DFT results

[r²SCAN] substitutional Al on Mo sites at the MoSi2(110)/TaN(0001) interface (tetragonal MoSi2, Ta-terminated WC-type TaN), interfacial solute density of one atom per 0.71 nm², 4:9 surface cells in coincidence at 0.1°, TaN side strained by 2.8% and 2.5% (remark: not checked against measurements; an idealized interface, with no sites tried inside the TaN): min E_seg vs. substitutional solute in bulk MoSi2 (E_seg < 0: segregation favored) = -2.04 eV
[RPBE] Cu_Si at the coincidence interface of tetragonal MoSi2(110) with elemental Ti(0001), A = 0.71 nm² per solute, coincidence lattice of 4:9 surface meshes, azimuthal rotation 0.1°, Ti strained by 2.8% and 2.5% (remark: not checked against measurements; an idealized interface, with no sites tried inside the Ti; a lower structure may exist; a lower, rearranged form isn't counted): min E_seg vs. substitutional solute in bulk MoSi2 (E_seg < 0: segregation favored) = 0.07 eV
[r²SCAN] C_Si at the coincidence interface of tetragonal MoSi2(110) with elemental Ru(0001), substitution at the Si site under greatest compression, one solute per 1.24 nm², 7:19 surface-cell ratio, relative rotation 4.2°, Ru under 1.6% and 1.3% strain (remark: not checked against measurements; an idealized interface, with no sites tried inside the Ru): segregation energy relative to a substitutional site in bulk MoSi2 (negative = favorable segregation) = -0.51 eV
[r²SCAN] Cl substituting for Si at the coincidence interface of tetragonal MoSi2(110) with TiN(001), substituting for Si 0.8 Å from the interface plane, one solute atom per 1.06 nm², matched at 6:12 surface cells, rotated by 1.7°, TiN strained by 2.7% and -3.8% (remark: not checked against measurements; an idealized interface, with no sites tried inside the TiN): segregation energy relative to a substitutional site in bulk MoSi2 (negative = favorable segregation) = -2.36 eV